Computed values

* CuGaAl [R-3m], (0001) slab: r²SCAN surface energy 0.99 J/m2
* NaLuPt<sub>6</sub>Ag<sub>2</sub>B<sub>2</sub> [R3m], (0001) slab: r²SCAN surface energy 1.06 J/m2
* AgAu2 [P-3m1], (01-11) surface: r²SCAN surface energy 0.89 J/m2
* Zr5CN4 [R-3m], (01-18) surface: r²SCAN surface energy 1.94 J/m2
* CoTe3 [P-31m], (0001) surface, no spin: r2SCAN+rVV10 surface energy 0.61 J/m2
* WRe2Fe2CoP3 [Pnma], (100) surface: r²SCAN surface energy 2.40 J/m2
* LiPtSc<sub>6</sub>I<sub>12</sub> [R-3], (11-20) slab: r2SCAN+rVV10 surface energy 0.23 J/m2
* NaNbS6 [Cc], (131) surface: r2SCAN+rVV10 surface energy 0.27 J/m2
* CsSc<sub>2</sub>S<sub>3</sub> [P-3m1], (01-12) slab: r²SCAN surface energy 0.37 J/m2
* Hf<sub>5</sub>InSb<sub>3</sub> [P6<sub>3</sub>/mcm], (11-20) slab: r²SCAN surface energy 1.13 J/m2
* Sc<sub>3</sub>C<sub>2</sub> [Fddd], (010) slab: r²SCAN surface energy 1.24 J/m2
* Ba<sub>3</sub>AuO<sub>4</sub> [Cmmm], (110) slab: r2SCAN+rVV10 surface energy 0.57 J/m2